Computed values

intermetallic LaYIrGa [Amm2], (010) surface, 10.4 Å thin film
functional: optB86b-vdW
work function Φ: 3.16 eV

Nb2VC2 [C2/m], (001) surface, 16.5 Å film
functional: v2-sregTM
work function Φ: 3.39 eV

Pt7Cu4 [P-1], (010) surface, 13.8 Å film
functional: DFT-PBEsol
work function Φ: 5.25 eV

intermetallic Zr2Pt2Ga [C2/c], (100) surface, 13.3 Å thin film
functional: DFT (r2SCAN)
work function Φ: 3.87 eV

intermetallic IrRhAl2 [Fm-3m], (110) surface, 8.4 Å thin film
functional: r2SCAN+SOC
work function Φ: 5.01 eV

Fe8N, (101) film, about 8 Å thick, with Co for the outermost Fe
functional: DFT-PBEsol
work function Φ: 5.12 eV

intermetallic TiTa4Mo5 [P4/mmm], (110) surface, 9.0 Å thin film
functional: BEEF-vdW
work function Φ: 4.78 eV

intermetallic LaZr2Ir2 [I4/mmm], (100) surface, 9.0 Å thin film
functional: r2SCAN+SOC
work function Φ: 3.56 eV

zirconium tungsten vanadium carbide (Zr2WVC4) [R3m], (11-20) surface, 4.7 Å thin film
functional: hybrid DFT (HSE06)
work function Φ: 3.84 eV

intermetallic Ir3CuAl4 [P4/mmm], (110) surface, 8.4 Å thin film
functional: DFT (r2SCAN)
work function Φ: 5.08 eV

intermetallic Zr2AgAl2 [P4/mbm], (100) surface, 6.6 Å thin film
functional: hybrid DFT (HSE06)
work function Φ: 3.75 eV

intermetallic WPd5Cu4 [P4/mmm], (101) surface, 11.0 Å thin film
functional: WC
work function Φ: 4.54 eV

barium silver silicide (BaAgSi) [P2_13], (001) surface, 10.2 Å thin film
functional: DFT-PBEsol
work function Φ: 3.38 eV

intermetallic PtCuAl [F-43m], (110) surface, 6.1 Å thin film
functional: DFT (r2SCAN)
work function Φ: 4.54 eV

intermetallic Ta3W2Mo, (100)-oriented film, thickness: approx. 8 Å, indexing: ordered cell, substitution: Nb for outermost W
functional: DFT-PBEsol
work function Φ: 3.75 eV

hafnium selenide (Hf4Se), (100)-oriented film, roughly 8 Å in thickness, outermost Hf sites occupied by Sn
functional: DFT (r2SCAN)
work function Φ: 4.51 eV

MgZn2-type Cd2Yb, (10-10) surface, 10.2 Å thin film
functional: DFT-PBEsol
work function Φ: 3.33 eV

Ta5Nb3 [P4/mmm], (110) surface, 4.6 Å film
functional: hybrid DFT (HSE06)
work function Φ: 4.59 eV

intermetallic TaW6 [R-3], (10-10) surface, 10.3 Å thin film
functional: DFT (r2SCAN)
work function Φ: 4.58 eV

Ag2SiTe3 [Imm2], (010) surface, 19.4 Å thin film
functional: PBEsol+D3(BJ)
work function Φ: 4.72 eV

intermetallic HfAgZn, (100)-oriented film, thickness: approx. 8 Å, indexing: ordered cell, substitution: Cu for outermost Ag
functional: DFT (r2SCAN)
work function Φ: 3.83 eV

intermetallic MnAl, (100)-oriented film, thickness: approx. 8 Å, indexing: ordered cell, substitution: In for outermost Al
functional: MS-PBEl
remark: doubtful
work function Φ: 4.33 eV

Sn2Si3C2Ge3 [I-4m2], (100) surface, 5.6 Å thin film
functional: DFT-PBEsol
remark: doubtful: the cells may differ in a second way, such as a distortion that only some of them made, so their differences needn't come from the stated change
work function Φ: 4.78 eV

intermetallic Au4Ag3Sn2 [C2/m], (100) surface, 8.7 Å thin film
functional: DFT (LDA)
remark: doubtful: the cells may differ in a second way, such as a distortion that only some of them made, so their differences needn't come from the stated change
work function Φ: 4.50 eV

RuNi2Cu2 [R-3m], (10-11) surface, 8.8 Å film
functional: TM
work function Φ: 4.76 eV

intermetallic NiAgZn4 [C2/m], (100) surface, 17.2 Å thin film
functional: DFT-PBEsol
work function Φ: 3.89 eV

silver tin selenide (Ag4SnSe5) [I4/m], (001) surface, 10.9 Å thin film
functional: HISS
work function Φ: 5.36 eV

Ti3Ni2Si4 [C2/m], (001) surface, 13.6 Å film
functional: AM05
work function Φ: 3.58 eV

manganese silicide (MnSi2), (001)-oriented film, ≈15-Å-thick layer
functional: DFT (LDA)
work function Φ: 4.73 eV

hafnium palladium copper silicide (HfPdCuSi2) [I-4m2], (100) surface, 5.6 Å thin film
functional: DFT-PBEsol
work function Φ: 4.71 eV

intermetallic VMo [Fd-3m], (110) surface, 17.2 Å thin film
functional: DFT-PBEsol
work function Φ: 4.74 eV

intermetallic TaNbVW, (110)-oriented film, roughly 11 Å in thickness, outermost Nb sites occupied by Ti
functional: HSE12s
work function Φ: 4.79 eV